First-principles data

Calculations on CaPb2Zr3O9 [Amm2] (-2% uniaxial strain along [010]) with MACE-MPA-0 (machine-learned potential) yield a strain-induced change in total energy of 3.235 meV per atom and a uniaxial stress σ (positive in tension) of -3.414 GPa.
Calculations on Ir2GaSb [P-6m2] ([11-20]–[1-100] shear strain: +1.5%) with PET-MAD-S 1.6 (machine-learned potential) yield a strain-induced change in total energy of 0.179 meV per atom and a shear stress component of 0.269 GPa.
With PW91, we obtain for MgZn3O4 [Cm] (ε_[001] = +2%, uniaxial) a strain-induced change in total energy of 1.517 meV per atom and a uniaxial stress σ (positive in tension) of 2.103 GPa.
Calculations on spinel HgCr2S4 (ε_[001] = +1%, uniaxial) with CHGNet 0.3.0 (machine-learned potential) yield a strain-induced change in total energy of 0.295 meV per atom and a uniaxial stress σ (positive in tension) of 0.564 GPa.
With MACE-MPA-0 (machine-learned potential), we obtain for FeCo2Ni3 [P2/m] (+1.5% biaxial strain in the (001) plane) a strain-induced change in total energy of 6.337 meV per atom and an average in-plane stress (σxx + σyy)/2 (tensile > 0) of 5.863 GPa.
Calculations on In4Ga2Sb3As3 [P-4m2] (ε_[110] = +3%, uniaxial) with PET-OMAD-S (machine-learned potential) yield a strain-induced change in total energy of 3.444 meV per atom and a uniaxial stress σ (positive in tension) of 1.292 GPa.
Calculations on fluorite-type SrCl2 [Fm-3m] (-1% biaxial strain in the (001) plane) with CHGNet 0.3.0 (machine-learned potential) yield a strain-induced change in total energy of 1.208 meV per atom and an average in-plane stress (σxx + σyy)/2 (tensile > 0) of -0.670 GPa.
With r2SCAN, we obtain for ScAl3C3 [P63/mmc] (-0.5% uniaxial strain along [0001]) a strain-induced change in total energy of 0.341 meV per atom and a uniaxial stress σ (positive in tension) of -1.632 GPa.
With SevenNet-l3i5 (machine-learned potential), we obtain for KFeCr2O8 [C2/m] (-1% biaxial strain in the (001) plane) a strain-induced change in total energy of 0.748 meV per atom and an average in-plane stress (σxx + σyy)/2 (tensile > 0) of -0.732 GPa.
With PBEsol, we obtain for In2GeSiO7 [Cm] (under biaxial strain of +2.4% in the (001) plane, other dimensions fixed) a strain-induced change in total energy of 12.02 meV per atom and an average in-plane stress (σxx + σyy)/2 (tensile > 0) of 6.679 GPa.
With PET-OMAD-S+D3(BJ) (machine-learned potential), we obtain for Ga3AlP3As [Cm] (under biaxial strain of +2.4% in the (001) plane, other dimensions fixed) a strain-induced change in total energy of 12.44 meV per atom and an average in-plane stress (σxx + σyy)/2 (tensile > 0) of 3.896 GPa.
With EAM (force field), we obtain for CoNi4Cu5 [P-6m2] (-0.75% biaxial strain in the (0001) plane) a strain-induced change in total energy of 1.366 meV per atom and an average in-plane stress (σxx + σyy)/2 (tensile > 0) of -2.581 GPa.
Calculations on Ba2SrPbO [P4/mmm] (under biaxial strain of +2.4% in the (001) plane) with PBE (remark: doubtful) yield a strain-induced change in total energy of 5.777 meV per atom.
Calculations on Cd4SSe2Te [P3m1] (under biaxial strain of -1.5% in the (0001) plane) with r2SCAN yield a strain-induced change in total energy of 3.831 meV per atom and an average in-plane stress (σxx + σyy)/2 (tensile > 0) of -1.258 GPa.
With PBEsol, we obtain for cubic SrTiO3 [Pm-3m] (under biaxial strain of +1.6% in the (110) plane) a strain-induced change in total energy of 6.518 meV per atom and an average in-plane stress (σxx + σyy)/2 (tensile > 0) of 5.665 GPa.
With PBEsol, we obtain for Sc2GaAlO6 [P-6m2] (under biaxial strain of -1.2% in the (11-20) plane) a strain-induced change in total energy of 3.182 meV per atom and an average in-plane stress (σxx + σyy)/2 (tensile > 0) of -3.712 GPa.
Calculations on hexagonal YAlO3 (under biaxial strain of +3% in the (11-20) plane) with vdW-DF-C09 yield a strain-induced change in total energy of 18.10 meV per atom and an average in-plane stress (σxx + σyy)/2 (tensile > 0) of 8.181 GPa.
With MACE-MPA-0 (machine-learned potential), we obtain for NaMg14V [P-6m2] (under biaxial strain of -0.8% in the (0001) plane) a strain-induced change in total energy of 0.704 meV per atom and an average in-plane stress (σxx + σyy)/2 (tensile > 0) of -0.631 GPa.
With SevenNet-0 (machine-learned potential), we obtain for Cs2IBr [Fm-3m] (-1.6% biaxial strain in the (001) plane) a strain-induced change in total energy of 0.746 meV per atom and an average in-plane stress (σxx + σyy)/2 (tensile > 0) of -0.187 GPa.
With MACE-MPA-0 (machine-learned potential), we obtain for NiPt3Pd2Au2 [Fmm2] (+0.75% biaxial strain in the (010) plane) a strain-induced change in total energy of 1.686 meV per atom and an average in-plane stress (σxx + σyy)/2 (tensile > 0) of 2.238 GPa.
With PET-OMAD-S (machine-learned potential), we obtain for ZnSiN2 [R3m] (under biaxial strain of +1.6% in the (0001) plane) a strain-induced change in total energy of 6.204 meV per atom and an average in-plane stress (σxx + σyy)/2 (tensile > 0) of 5.916 GPa.
Calculations on InGa5As5Sb [P3m1] (under biaxial strain of +2.4% in the (0001) plane, other dimensions fixed) with SevenNet-l3i5 (machine-learned potential) yield a strain-induced change in total energy of 10.31 meV per atom and an average in-plane stress (σxx + σyy)/2 (tensile > 0) of 2.497 GPa.
With PET-OMAD-S (machine-learned potential), we obtain for LiSbTe2 [R-3m] (under biaxial strain of -2% in the (0001) plane) a strain-induced change in total energy of 4.822 meV per atom and an average in-plane stress (σxx + σyy)/2 (tensile > 0) of -1.434 GPa.
Calculations on Sn3SiGe4 [P3m1] (+3% uniaxial strain along [0001]) with GFN1-xTB (tight binding) yield a strain-induced change in total energy of 6.344 meV per atom and a uniaxial stress σ (positive in tension) of 2.194 GPa.
With PET-MAD-S 1.6+D3(BJ) (machine-learned potential), we obtain for cubic perovskite CsCaCl3 (under biaxial strain of -1.5% in the (110) plane) a strain-induced change in total energy of 2.439 meV per atom and an average in-plane stress (σxx + σyy)/2 (tensile > 0) of -0.860 GPa.
Calculations on Ba4Hf2ZrTiO12 [I4mm] (ε_[100] = -1.5%, uniaxial) with PET-OMAD-S (machine-learned potential) (remark: doubtful) yield a strain-induced change in total energy of 2.808 meV per atom and a uniaxial stress σ (positive in tension) of -4.338 GPa.
With PBEsol, we obtain for VPbS2 [P63/mmc] (under biaxial strain of -1% in the (11-20) plane) a strain-induced change in total energy of 2.463 meV per atom and an average in-plane stress (σxx + σyy)/2 (tensile > 0) of -2.082 GPa.
With PBE, we obtain for Ga3SbS4 [I4/mmm] (under biaxial strain of -3% in the (001) plane) a strain-induced change in total energy of 16.63 meV per atom and an average in-plane stress (σxx + σyy)/2 (tensile > 0) of -4.623 GPa.
Calculations on Ba2ZrTiO6 [Amm2] (under biaxial strain of -1% in the (100) plane) with rigid-ion Morse (force field) (remark: doubtful) yield a strain-induced change in total energy of 2.967 meV per atom and an average in-plane stress (σxx + σyy)/2 (tensile > 0) of -3.506 GPa.
With MACE-MPA-0 (machine-learned potential), we obtain for HfTiV2N4 [P2/m] (under biaxial strain of +1% in the (001) plane) a strain-induced change in total energy of 2.095 meV per atom and an average in-plane stress (σxx + σyy)/2 (tensile > 0) of 3.437 GPa.
With PBE+D3(BJ), we obtain for ZrGeTe [P4/nmm] (ε_[001] = -1.2%, uniaxial) a strain-induced change in total energy of 1.524 meV per atom and a uniaxial stress σ (positive in tension) of -1.939 GPa.
Calculations on Cd5HgSe3Te3 [Cm] (-0.5% uniaxial strain along [100]) with Stillinger-Weber (force field) yield a strain-induced change in total energy of 0.142 meV per atom and a uniaxial stress σ (positive in tension) of -0.289 GPa.